## bare alpha-Al2O3(0001), reaction Al* + TiF4(g) → [1 Ti in Al's place, with 1 F adsorbed]* + AlF3(g) at a top Al atom (originally bonded to 3 O), lateral cell area of 1.37 nm²
ωB97M-V//r2SCAN+rVV10 results
remark: not checked against measurements
reaction energy of the conversion: -0.61 eV